| Compound | Symmetry | Case | Method | Calculated electronic band gap [eV] |
|---|---|---|---|---|
| SnZn3Pt3Sb | #25 | ε_biax = +0.75% in the (100) plane | LDA | 0.00 |